Computed values

When one N atom on free-standing graphene with one O_4V_2 centre (a divacancy whose 4 rim atoms are O) is calculated with rev-vdW-DF2 on r2SCAN+rVV10 geometries (remark: barely checked against measurements), the binding energy (at its deepest site, against the free atom, positive if bound) is 2.56 eV, the energy relative to ½ N2 (at its deepest site) is 2.56 eV and the energy relative to an adatom on the pristine sheet (at its deepest site) is -1.77 eV.
When copper interstitial near the heterointerface of an amorphous Al2O3 film on amorphous InGa3Zn2O8 (1.0 Å into the amorphous InGa3Zn2O8 from interface 2, bonded to 4 O at charge +3, bonded to 2 O at charge +1, Fermi level at the VBM of amorphous InGa3Zn2O8, against fcc Cu) is calculated with DFT-r2SCAN (remark: one site in one model; includes a wider rearrangement of the stack; not checked against measurements), the formation energy (charge +1) is -0.66 eV.
We ran RPBE//rev-vdW-DF2 on the step in which adsorbed Pt(CH2CHCH2)2 and adsorbed O react to give adsorbed Pt(CH2CHCH2) and adsorbed CH2CH(CH2)O on Pt(111) (remark: this method puts whole depositions too far uphill) and found that its reaction energy (each species adsorbed separately) is -0.14 eV.
We ran DFT-r2SCAN on an O atom (bonded to 2 Ga and 1 Zn; 2.79 Å from the defect) at an O vacancy holding one H (charge -1; as H on metal; the missing O was bonded to 1 Ga and 3 Zn; nearest metals Zn at 1.9 Å, Zn at 2.0 Å, Ga at 2.1 Å, Zn at 2.7 Å and Ga at 2.8 Å) in amorphous multicomponent oxide with In, Ga and Zn cations in a mole ratio of 1:3:6 (remark: such values missed their lab check; a learned potential made the glass; metals trap two of the electrons, and in HSE06 such forms are almost never as stable as charge +1) and found that its quadrupole coupling C_Q of ¹⁷O is 4.90 MHz and its field-gradient asymmetry η is 0.49.
When La-doped antipolar orthorhombic Pbca ZrO2 with 6.25% La on the cation sites and 1.56% charge-compensating O vacancies on the O sites (on a (001) polar-phase template at -2% epitaxial strain, in its own energetically favored orientation, one Zr30La2O63 quasirandom configuration) is calculated with r2SCAN+rVV10, the volume per cation site is 34.30 Å³ and the mean in-plane stress (positive if tensile) is -0.1 GPa.
When an O atom (bonded to 4 Zn at 1.90 to 2.07 Å) in amorphous Ga-Zn oxide (Ga:Zn = 1:2) (defect-free, quenched sample 6) is calculated with LAK on r2SCAN geometries (remark: such values missed their lab check; a learned potential made the glass), the quadrupole coupling C_Q of ¹⁷O is 1.48 MHz.
When SiH3CH3* → SiH2CH3* + H* on Si-terminated C54-TiSi2(111) with 15.4 F/nm² preadsorbed (cell cross-section 1.36 nm^2) is calculated with optB88-vdW//rev-vdW-DF2 (remark: the same calculation in rev-vdW-DF2 missed its lab check on clean surfaces' barriers; the surface itself rearranges; the layer rearranges into a lower form than its reference; the layer has a lower arrangement that the search missed; counts from the reactant's rearranged layer; the top may be too high, as its layer is in a higher form than the reactant's; may include a further rebuilding of the surface), the activation barrier from the adsorbed reactant is 2.06 eV.
We ran binary-encounter-Bethe (BEB) theory on Hartree-Fock orbitals with an ωB97M-V threshold on gaseous GaMe2(NH2) (name: amidodimethylgallium) (remark: this method missed its lab check) and found that its peak total electron-impact ionization cross section is 11.6 Å².